- 2H-AlN, complex of H at an interstitial site and a N interstitial, charge -1, spin 1/2, about Cs symmetry, nucleus: H with 1 N at 1.01 Å, part of the defect, 2.81 Å from the atom with the most spin: r2SCAN on HSE06 geometries (remark: this charge is never the stable one) isotropic hyperfine constant a of the ¹H nucleus 77.9 MHz, ¹H anisotropic hyperfine constant b (A∥ = a + 2b) -7.67 MHz, net unpaired spin inside the atomic Voronoi polyhedron 0.063 electrons
- diamond cubic Si, complex of a substitutional Ag dopant and H at an interstitial site, charge +1, spin 1/2, about C1 symmetry, nucleus: H with 1 Si at 1.55 Å and 1 Ag at 1.77 Å, part of the defect, 2.97 Å from the atom with the most spin: PBEsol on HSE06 geometries isotropic hyperfine constant a of the ¹H nucleus -4.43 MHz, ¹H anisotropic hyperfine constant b (A∥ = a + 2b) 2.14 MHz, net unpaired spin inside the atomic Voronoi polyhedron 0.023 electrons
- 4H-SiC (P63mc), interstitial H, 4H polytype, charge 0, spin 1/2, about C3v symmetry, nucleus: H with 3 Si at 1.94 Å and 3 C at 2.09 to 2.10 Å, part of the defect and with the most spin: hybrid DFT (HSE06) (remark: this charge is never the stable one) isotropic hyperfine constant a of the ¹H nucleus 1054 MHz, ¹H anisotropic hyperfine constant b (A∥ = a + 2b) 0.08 MHz, net unpaired spin inside the atomic Voronoi polyhedron 0.482 electrons, s-orbital spin population in the atom's PAW sphere 0.275 electrons, integrated p spin density inside the atomic PAW sphere 0.002 electrons
- alpha-quartz SiO2, complex of Hf substituting for Si and H at an interstitial site, charge 0, spin 1/2, about C1 symmetry, nucleus: H with 6 O at 2.30 to 2.53 Å and 1 Hf at 2.34 Å, part of the defect and with the most spin: DD-PBE0 on HSE06 geometries (remark: this charge is never the stable one) isotropic hyperfine constant a of the ¹H nucleus 1413 MHz, ¹H anisotropic hyperfine constant b (A∥ = a + 2b) 5.11 MHz, net unpaired spin inside the atomic Voronoi polyhedron 0.823 electrons
- alpha-Al2O3 (R-3c), vacancy of Al next to interstitial H, charge -1, spin 1/2, about C1 symmetry, nucleus: H with 1 O at 0.98 Å, part of the defect, 2.49 Å from the atom with the most spin: PBEsol on HSE06 geometries isotropic hyperfine constant a of the ¹H nucleus -0.01 MHz, ¹H anisotropic hyperfine constant b (A∥ = a + 2b) 3.13 MHz, net unpaired spin inside the atomic Voronoi polyhedron 0.003 electrons
- hexagonal GaN, complex of a missing Ga atom and H at an interstitial site, charge +1, spin 3/2, about Cs symmetry, nucleus: H with 1 N at 1.02 Å, part of the defect, 2.7 Å from the atom with the most spin: r2SCAN on HSE06 geometries (remark: a state with opposed spins is lower; the ground state is unsure) isotropic hyperfine constant a of the ¹H nucleus 0.47 MHz, ¹H anisotropic hyperfine constant b (A∥ = a + 2b) 1.69 MHz, net unpaired spin inside the atomic Voronoi polyhedron 0.034 electrons
- ferroelectric orthorhombic HfO2, complex of H at an interstitial site and H at an interstitial site, charge +1, spin 1/2, about C1 symmetry, nucleus: H with 1 O at 0.97 Å and 2 Hf at 2.44 to 2.45 Å, part of the defect, 2.9 Å from the atom with the most spin: PBEsol on HSE06 geometries (remark: this charge is never the stable one; the electron may be partly the host's own) isotropic hyperfine constant a of the ¹H nucleus -0.17 MHz, ¹H anisotropic hyperfine constant b (A∥ = a + 2b) 1.82 MHz, net unpaired spin inside the atomic Voronoi polyhedron 0.003 electrons
- beta-Si3N4, complex of Ti substituting for Si and H at an interstitial site, charge -2, spin 1/2, about Cs symmetry, nucleus: H with 2 Si at 1.75 Å and 1 Ti at 1.78 Å, part of the defect, 1.78 Å from the atom with the most spin: DD-PBE0 on HSE06 geometries isotropic hyperfine constant a of the ¹H nucleus -15.6 MHz, ¹H anisotropic hyperfine constant b (A∥ = a + 2b) 11.0 MHz, net unpaired spin inside the atomic Voronoi polyhedron 0.013 electrons
- BN (F-43m), interstitial H, charge 0, spin 1/2, about C3v symmetry, nucleus: H with 1 N at 1.05 Å and 1 B at 1.31 Å, part of the defect, 1.31 Å from the atom with the most spin: PBEsol on HSE06 geometries isotropic hyperfine constant a of the ¹H nucleus 34.7 MHz, ¹H anisotropic hyperfine constant b (A∥ = a + 2b) 45.5 MHz, net unpaired spin inside the atomic Voronoi polyhedron 0.133 electrons
- cubic GaAs, complex of a missing As atom and H at an interstitial site, charge -1, spin 1/2, about C1 symmetry, nucleus: H with 1 Ga at 1.58 Å, part of the defect, 2.56 Å from the atom with the most spin: hybrid DFT (HSE06) (remark: this charge is never the stable one) isotropic hyperfine constant a of the ¹H nucleus -0.93 MHz, ¹H anisotropic hyperfine constant b (A∥ = a + 2b) 5.44 MHz, net unpaired spin inside the atomic Voronoi polyhedron 0.069 electrons, integrated p spin density inside the atomic PAW sphere 0.001 electrons
- Si2N2O (Cmc21), Al on Si's site next to interstitial H, charge -1, spin 1/2, about C1 symmetry, nucleus: H with 2 O at 2.39 to 2.46 Å and 2 N at 2.46 to 2.55 Å, part of the defect and with the most spin: DD-PBE0 on HSE06 geometries (remark: this charge is never the stable one) isotropic hyperfine constant a of the ¹H nucleus 1412 MHz, ¹H anisotropic hyperfine constant b (A∥ = a + 2b) -0.91 MHz, net unpaired spin inside the atomic Voronoi polyhedron 0.851 electrons
- rutile TiO2, H at an interstitial site, charge 0, spin 1/2, about C1 symmetry, nucleus: H with 1 O at 0.98 Å and 1 Ti at 2.39 Å, part of the defect, 2.5 Å from the atom with the most spin: hybrid DFT (HSE06) isotropic hyperfine constant a of the ¹H nucleus -0.12 MHz, ¹H anisotropic hyperfine constant b (A∥ = a + 2b) 3.73 MHz, net unpaired spin inside the atomic Voronoi polyhedron 0.002 electrons
- zinc-blende SiGe, complex of B substituting for Ge and H at an interstitial site, an ordered alloy, charge -1, spin 1/2, about C3v symmetry, nucleus: H with 1 B at 1.32 Å and 1 Si at 1.75 Å, part of the defect, 1.75 Å from the atom with the most spin: r2SCAN on HSE06 geometries (remark: this charge is never the stable one; probably depends on the cell's size) isotropic hyperfine constant a of the ¹H nucleus -34.8 MHz, ¹H anisotropic hyperfine constant b (A∥ = a + 2b) 13.8 MHz, net unpaired spin inside the atomic Voronoi polyhedron 0.064 electrons
- monoclinic ZnGaInO4 (P2/m, #10), complex of F at an interstitial site and H at an interstitial site, Ga and Zn ordered in rows, charge +1, spin 1/2, about C1 symmetry, nucleus: H with 1 O at 0.97 Å, part of the defect, 5.74 Å from the atom with the most spin: hybrid DFT (HSE06) (remark: a lower, rearranged state exists) isotropic hyperfine constant a of the ¹H nucleus -0.07 MHz, ¹H anisotropic hyperfine constant b (A∥ = a + 2b) 0.83 MHz, net unpaired spin inside the atomic Voronoi polyhedron 0.000 electrons
- periclase (MgO), complex of H at an interstitial site and H at an interstitial site, charge -1, spin 1/2, about D2h symmetry, nucleus: H with 1 H at 1.21 Å and 4 Mg at 1.76 to 2.04 Å, part of the defect and with the most spin, mean of 2 alike: r2SCAN on HSE06 geometries (remark: this charge is never the stable one) isotropic hyperfine constant a of the ¹H nucleus 631 MHz, ¹H anisotropic hyperfine constant b (A∥ = a + 2b) 3.47 MHz, net unpaired spin inside the atomic Voronoi polyhedron 0.331 electrons
- monoclinic ZrO2 (P21/c), F on O's site next to interstitial H, charge +1, spin 1/2, on the O site with 3 Zr at a mean 2.09 Å, about C1 symmetry, nucleus: H with 1 O at 0.97 Å and 1 Zr at 2.48 Å, part of the defect, 2.58 Å from the atom with the most spin: DD-PBE0 on HSE06 geometries (remark: this charge is never the stable one) isotropic hyperfine constant a of the ¹H nucleus 25.8 MHz, ¹H anisotropic hyperfine constant b (A∥ = a + 2b) 2.26 MHz, net unpaired spin inside the atomic Voronoi polyhedron 0.014 electrons
- zircon-type HfSiO4, complex of a missing O atom and H at an interstitial site, charge 0, spin 1/2, about Cs symmetry, nucleus: H with 1 Si at 1.47 Å and 1 Hf at 2.33 Å, part of the defect, 2.8 Å from the atom with the most spin: hybrid DFT (HSE06) (remark: this charge is never the stable one) isotropic hyperfine constant a of the ¹H nucleus -21.9 MHz, ¹H anisotropic hyperfine constant b (A∥ = a + 2b) 16.7 MHz, net unpaired spin inside the atomic Voronoi polyhedron 0.209 electrons, s-orbital spin population in the atom's PAW sphere -0.005 electrons, integrated p spin density inside the atomic PAW sphere 0.010 electrons
- monoclinic ZrHfO4 (Pc, #7), complex of F substituting for O and H at an interstitial site, polar orthorhombic phase, Hf and Zr in alternate (001) planes, charge -1, spin 1/2, on the O site with 1 Hf and 2 Zr at a mean 2.11 Å, about C1 symmetry, nucleus: H with 2 Zr at 2.04 to 2.16 Å, 1 Hf at 2.05 Å, 1 F at 2.10 Å and 3 O at 2.24 to 2.32 Å, part of the defect, 2.16 Å from the atom with the most spin: DD-PBE0 on HSE06 geometries (remark: this charge is never the stable one) isotropic hyperfine constant a of the ¹H nucleus -19.1 MHz, ¹H anisotropic hyperfine constant b (A∥ = a + 2b) -4.94 MHz, net unpaired spin inside the atomic Voronoi polyhedron 0.070 electrons
- α-quartz GeO2 (P3121), vacancy of O next to interstitial H, charge 0, spin 1/2, about C1 symmetry, nucleus: H with 1 O at 0.98 Å, part of the defect, 3.39 Å from the atom with the most spin: r2SCAN on HSE06 geometries (remark: this charge is never the stable one) isotropic hyperfine constant a of the ¹H nucleus -1.23 MHz, ¹H anisotropic hyperfine constant b (A∥ = a + 2b) -1.62 MHz, net unpaired spin inside the atomic Voronoi polyhedron 0.003 electrons
- monoclinic Ga2O3, complex of a missing Ga atom and H at an interstitial site, charge -1, spin 1/2, on the Ga site with 4 O at a mean 1.84 Å, about Cs symmetry, nucleus: H with 1 O at 0.97 Å, part of the defect, 6.45 Å from the atom with the most spin: PBEsol on HSE06 geometries isotropic hyperfine constant a of the ¹H nucleus -0.03 MHz, ¹H anisotropic hyperfine constant b (A∥ = a + 2b) 0.38 MHz, net unpaired spin inside the atomic Voronoi polyhedron 0.000 electrons